Compound  Space group  Case  Theory  Remark  Result
6-atom cobalt cluster supported on bare β-Si<sub>3</sub>N<sub>4</sub>(0001)  -  unreacted with the surface  HSE06+D3(BJ)//r2SCAN+rVV10  the same calculation in r2SCAN+rVV10 missed its lab check; an atom lies within the surface; the program warned about an electronic state; the surface is metastable, as it has a lower form  energy of the heaped or upright form less the flat-lying form 1.28 eV
pristine TiN(100)  -  inhibitor layer of hexamethyldisilazane (bound by SiMe3(NHSiMe3) → Si2C6H18N* + ½ H2), 1.78 nm² cell  optB88-vdW//r2SCAN+rVV10  r2SCAN+rVV10 missed its lab check on layers' densities and losses; its electronic state is in doubt  saturation uptake per unit area, until sites run out or further molecules gain over 0.5 eV less than the first 1.7 molecules per nm²
Al-site S at the [1-10] symmetric tilt Σ3 (111) grain boundary in CsCl-type RuAl  -  one solute atom per 0.62 nm²  DFT-PBEsol  not checked against measurements; the fracture surfaces are metastable  Rice-Wang ΔW<sub>sep</sub> per solute, most favorable free-surface site on either side of the fracture (< 0 embrittling) -1.80 eV
antiparallel bilayer of PtS2 on HfS2 midway between AbC AcB and AbC BaC stacking  -  sites lettered from the bottom, anions in capitals, strained to a common lattice  rev-vdW-DF2  not checked against measurements; sensitive to the choice of valence shells  ΔE vs. AbC AcB stacking 19.98 meV per unit cell; vdW gap d<sub>vdW</sub> (atomic plane to atomic plane) 3.057 angstrom
gas-phase reaction Zr(NMe2)(OH)3 → Zr(NMe2)(OH)2 + OH  -  -  PBE0-D3(BJ)  not checked against measurements  BDE at 298 K 501.4 kJ mol⁻¹; entropy of reaction at 298 K and 1 bar 132 J/(mol K)
Nb-N cleavage by F⁻(aq) in NbO(OH)2-NHNbO(OH)2 (oxidized Nb nitride surface, cluster model)  -  with 3 extra explicit water molecules and 1 M etchant, route where the new group first attaches to the metal  ωB97M-V/SMD//B3LYP-D4  this method missed its lab check; includes the metal's uptake of water; the metal may hold too few waters; forms with a further bridge, which can be much lower, were left out  electronic energy of the reactant complex relative to the isolated reactants -147.7 kJ mol⁻¹; electronic energy of the Nb–F bond-forming first transition state with respect to the separated reactants -147.2 kJ mol⁻¹; E<sub>el</sub>(intermediate) − E<sub>el</sub>(separated reactants) with the bond intact and a new non-H2O ligand on the metal -191.0 kJ mol⁻¹; ΔE<sub>elec</sub> of the product complex vs. separated reactants -221.3 kJ mol⁻¹
the Ta-terminated rock-salt TaN(111) / fcc Ir(111) junction  -  listed from the bottom up, matched at 3:4 surface cells, strained by up to 0.5%, each crystal's close-packed rows turned from the last one's by 30°  DFT-PBEsol  the same calculation in r2SCAN missed its lab check; an idealized interface  work of adhesion W<sub>ad</sub> of the TaN (lower)/Ir (upper) interface 6.25 J/m2
ZrO<sub>2</sub>:Ge (Pca2₁, Ge on 6.25% of cation sites)  -  (111) film at -2% biaxial strain, one quasi-random Zr30Ge2O64 cell  r2SCAN+rVV10  -  average QTAIM atomic charge of Ge 2.53 e; average QTAIM atomic charge of Zr 2.69 e; average QTAIM atomic charge of O -1.34 e
m-HfO<sub>2</sub>  -  Si–O defect pair (Si<sub>Hf</sub>–O<sub>i</sub>), in its lowest form at each charge  DFT-HSE06  the supercell may bias an open shell's anisotropy; not checked against measurements  formation energy shift per percent of tensile biaxial (001) strain, q = +1, at E<sub>F</sub> = E<sub>V</sub> 133 meV/%; first derivative of the defect formation energy with respect to tensile strain, [100] uniaxial stress, q = +1, Fermi level pinned at the top of the valence band 74 meV/%
C<sub>2</sub>H<sub>4</sub>* dissociation to 2 CH<sub>2</sub>* on the Si/Ti termination of Ti<sub>5</sub>Si<sub>3</sub>(0001)  -  -  harmonic transition-state theory on r2SCAN+rVV10//rev-vdW-DF2  the same calculation in rev-vdW-DF2 missed its lab check on barriers; run without spin, with rev-vdW-DF2's change with spin added; the program warned about an electronic state  log10 of the forward rate coefficient in s⁻¹ at 200 °C 0.1; log10 of the forward rate coefficient in s⁻¹ at 300 °C 2.5; log10 of the forward rate coefficient in s⁻¹ at 400 °C 4.1; log10 of the reverse rate constant in s⁻¹ at 300 °C, per site at unit coverages -4.5; log10 γ at 300 °C, γ = reaction probability per gas-surface collision 0.0
gaseous IrI  -  -  ωB97M(2)//PBE0-D3(BJ)  spin-orbit coupling is treated only roughly  broken-symmetry singlet–triplet energy difference, E(BS singlet) − E(triplet) 31.5 kJ mol⁻¹
amorphous SiO2 on amorphous InGaZnO4  -  O atom (bonded to 1 Si at 1.64 Å and 2 In at 2.15 to 2.23 Å; 3.2 Å from the defect's centre; 0.1 Å into the amorphous InGaZnO4 from the interface) at an O vacancy with added N (charge +3; spin moment 2 μB; 0.2 Å into the amorphous InGaZnO4 from the interface) in a stack  PBEsol ΔSCF on HSE06 geometries  atoms' shifts narrowly missed their lab check; one small model of the interface; includes a wider rearrangement of the stack; atoms move off their sites  O 1s initial-state shift referenced to the same atom without the defect 1.63 eV; O 1s chemical shift due to final-state effects, relative to the same atom in the defect-free system -0.26 eV
HfZrO4  Pc  vacancy of O next to a vacancy of Zr, polar orthorhombic phase, Hf and Zr in alternate (001) planes, charge -1, spin 1/2, on the O site with 1 Hf and 2 Zr at a mean 2.11 Å, about C1 symmetry, nucleus: O with 2 Zr at 2.07 to 2.15 Å, 1 Hf at 2.19 Å and 1 O at 2.21 Å, 2.21 Å from the atom with the most spin  r2SCAN on HSE06 geometries  this charge is never the stable one; in a test radical the isotropic part was over 25% off the all-electron value  ¹⁷O hyperfine coupling (A<sub>xx</sub> + A<sub>yy</sub> + A<sub>zz</sub>)/3 -64.7 MHz; A<sub>dip</sub>(¹⁷O) (A∥ = A<sub>iso</sub> + 2A_dip) -46.7 MHz
the gas-phase dissociative ionization e⁻ + AlCl(NH2) → AlCl + NH2⁺ + 2 e⁻  -  -  ωB97M-V//ωB97X-D3(BJ)  not checked against measurements  minimum energy thermochemically required for the reaction at 0 K 13.40 eV
amorphous multicomponent oxide with In, Ga and Zn cations in a mole ratio of 1:1:2  -  O atom (neighbours Ga at 1.87 Å (which has 4 O), In at 2.06 Å (5 O), In at 2.18 Å (4 O); 2.77 Å from the defect) at an O vacancy (charge +1; the missing O was bonded to 3 In and 1 Zn; nearest metals In at 2.0 Å, Zn at 2.0 Å, In at 2.4 Å, In at 2.8 Å and Zn at 3.7 Å)  LAK on r2SCAN geometries  a learned potential made the glass; this form is never the stable one in HSE06  s contribution to the local spin moment in the PAW sphere 0.012 electrons; n<sub>p</sub>↑ − n<sub>p</sub>↓ within the atomic PAW sphere 0.063 electrons
gas-phase reaction SrCl2 → SrCl + Cl  -  -  ωB97M(2)//PBE0-D3(BJ)  not checked against measurements  BDE at 298 K 462.6 kJ mol⁻¹